Computed values

hydroxylated hexagonal La2O3(0001) (10.0 OH/nm²), surface O atom (bonded to 2 La, and to Ti of the adsorbate; 0.1 Å below the adsorbate-free surface's top heavy atom) beside the adsorbed product of the step O-H* + Ti(NMe2)4 → O-Ti(NMe2)3* + HNMe2, surface coverage 0.83 nm⁻²
functional: r2SCAN ΔSCF on r2SCAN+rVV10 geometries
remark: its lab check passed, but had no case like this; one of several forms of this termination; the surface is metastable, as it has a lower form; the substrate's O line converged slowly; the product may have lower forms
initial-state O 1s chemical shift referenced to the substrate signal: 0.69 eV

SiO2 on silicon(001) strained 1.5% in biaxial tension, O atom (bonded to 2 Si at 1.62 to 1.69 Å with an angle of 154°; 2.2 Å from the defect's centre; 1.9 Å into the Si from the interface) at a Si vacancy (charge -1; spin moment 1 μB; 2.1 Å into the Si from the interface) in a stack
functional: PBEsol ΔSCF on HSE06 geometries
remark: atoms' shifts narrowly missed their lab check; one small model of the interface; atoms move off their sites; includes this model's interface dipole
O 1s ΔBE (initial-state part, ref. mean BE inside a-SiO2 without the defect): -0.68 eV
final-state contribution to the O 1s core-level shift relative to the mean line inside defect-free amorphous SiO2: -1.59 eV

α-cristobalite SiO2(101) with a surface Si–CH3 density of 4.9 nm⁻², O atom (in O4Ru; bonded to Ru; one of 2 alike) of reacted RuO4 (turned into CH3O4Ru (with CH3 from the slab, on Si)), surface coverage 0.61 nm⁻²
functional: r2SCAN ΔSCF on r2SCAN+rVV10 geometries
remark: not checked against measurements; other products may be lower
initial-state contribution to the O 1s core-level shift relative to O bonded to Ru in gas-phase RuO4: -1.02 eV